Simulation summary

Task: estimate the ωB97M-V//ωB97X-D3(BJ) result for gaseous WOF (name: fluorooxotungsten) (remark: not checked against measurements; a ground state's spin is unsure).
Answer: adiabatic electron affinity E_ea 1.93 eV and vertical photodetachment energy of the anion 2.08 eV

Task: estimate the CCSD(T)//ωB97X-D3(BJ) result for gaseous ZrCp(OH) (name: (cyclopentadienyl)(hydroxo)zirconium) (remark: not checked against measurements; a ground state's spin is unsure).
Answer: adiabatic electron affinity E_ea 0.30 eV and vertical photodetachment energy of the anion 0.37 eV

Task: estimate the r2SCAN-D4//ωB97X-D3(BJ) result for gaseous PHF2 (name: difluorophosphine) (remark: not checked against measurements; the ion is at best metastable).
Answer: adiabatic electron affinity E_ea 0.21 eV and vertical photodetachment energy of the anion 2.68 eV

Task: estimate the ωB97M-V//ωB97X-D3(BJ) result for gaseous GeCl3(NH3) (name: amminetrichlorogermanium) (remark: not checked against measurements).
Answer: adiabatic electron affinity (AEA) with the anion as a loose complex of fragments 3.62 eV

Task: estimate the PBE0-D3(BJ)//ωB97X-D3(BJ) result for gaseous SiH2(tBu) (name: (tert-butyl)dihydridosilicon) (remark: this method's mean absolute error is over its lab check's limit).
Answer: adiabatic electron affinity E_ea 1.21 eV

Task: estimate the ωB97M-V//ωB97X-D3(BJ) result for gaseous BMe(SiCl3) (name: methyl(trichlorosilyl)boron) (remark: not checked against measurements).
Answer: adiabatic electron affinity E_ea 1.56 eV

Task: estimate the CCSD(T)//ωB97X-D3(BJ) result for gaseous SbMe2(NHMe) (name: dimethyl(methylamido)antimony) (remark: not checked against measurements; the ion is at best metastable).
Answer: adiabatic electron affinity E_ea -0.64 eV and vertical photodetachment energy of the anion 0.51 eV

Q: What does r2SCAN-D4//ωB97X-D3(BJ) give for gaseous SiHF3 (name: trifluorosilane) (remark: this method's mean absolute error is over its lab check's limit; the ion is at best metastable)?
A: The adiabatic electron affinity E_ea is -0.56 eV.

Task: estimate the r2SCAN-D4//ωB97X-D3(BJ) result for gaseous Ta(NtBu)(NMe2)3 (name: (tert-butylimido)tris(dimethylamido)tantalum) (remark: not checked against measurements; the ion is at best metastable).
Answer: adiabatic electron affinity E_ea -0.34 eV and vertical photodetachment energy of the anion 0.63 eV

Task: estimate the ωB97M-V//ωB97X-D3(BJ) result for gaseous Cu(acac)(NCMe) (name: (acetonitrile)(acetylacetonato)copper) (remark: not checked against measurements; the ion is at best metastable; a dipole-bound anion wouldn't show in this basis).
Answer: adiabatic electron affinity E_ea -0.06 eV

Q: What does ωB97M-V//ωB97X-D3(BJ) give for gaseous SbH(SH) (name: hydrido(sulfanyl)antimony) (remark: not checked against measurements)?
A: The adiabatic electron affinity E_ea is 1.51 eV.

Q: What does ωB97M-V//ωB97X-D3(BJ) give for gaseous CHFClBr (name: bromochlorofluoromethane) (remark: not checked against measurements)?
A: The adiabatic electron affinity (AEA) with the anion as a loose complex of fragments is 1.03 eV.

Task: estimate the CCSD(T)//ωB97X-D3(BJ) result for gaseous SiH(NH2) (name: amidohydridosilicon) (remark: not checked against measurements; more diffuse functions might bind the anion more; the ion is at best metastable).
Answer: adiabatic electron affinity E_ea -0.06 eV and vertical photodetachment energy of the anion 0.14 eV

Q: What does B2GP-PLYP-D3(BJ)//ωB97X-D3(BJ) give for gaseous AlH2(iBu) (name: dihydrido(isobutyl)aluminium) (remark: not checked against measurements)?
A: The adiabatic electron affinity E_ea is 0.17 eV and the vertical photodetachment energy of the anion is 0.84 eV.

Task: estimate the ωB97M-V//ωB97X-D3(BJ) result for gaseous SnH3(NH2) (name: amidotrihydridotin) (remark: not checked against measurements; the ion is at best metastable).
Answer: adiabatic electron affinity E_ea -0.34 eV and vertical photodetachment energy of the anion 0.94 eV

Q: What does B2GP-PLYP-D3(BJ)//ωB97X-D3(BJ) give for gaseous Ta(O)H(OiPr)2 (name: hydridodiisopropoxooxotantalum) (remark: not checked against measurements; the ion is at best metastable; a dipole-bound anion wouldn't show in this basis)?
A: The adiabatic electron affinity E_ea is -0.22 eV.